DFT results

We ran revPBE+D3 on Zr2Co (I4/mcm, no. 140) and found that its net magnetic moment μ is 0.00 μB/atom.
When CdCl2-type nickel dichloride is calculated with PBE0 (remark: in its own antiferromagnetic order), the net magnetic moment μ is 0.00 μB/atom.